GdPtP (P-6m2) by r2SCAN meta-GGA -> mean Bader basin volume V_Bader of Gd 16.4 Å^3, mean Bader basin volume V_Bader of Pt 22.9 Å^3, mean Bader basin volume V_Bader of P 18.9 Å^3